With DFT-PBEsol, we obtain for a (100)-oriented film of O4TiZr (~10 Å thick) a unit-cell edge length a of 3.884 angstrom, a b of 10.13 angstrom, an average nearest-neighbor distance of 1.926 angstrom and a vertical distance between the top and bottom atoms of 8.751 angstrom. Calculations on monoclinic GeMg2P6Si2Zn in Cm, No. 8 with DFT-PBEsol yield a unit-cell edge length a of 6.668 angstrom, a b of 11.56 angstrom, a lattice parameter c of 6.465 angstrom and a lattice angle β of the conventional cell of 90.15 degrees.